Simulation summary

* monoclinic Rb3Sc3Sn2Se10 (rubidium scandium tin selenide) (C2/m, No. 12): r2SCAN+rVV10 volume 29.9 Å³/atom
* tetragonal LaTa2Si2C (P4/mmm, No. 123): r2SCAN volume 17.6 Å³/atom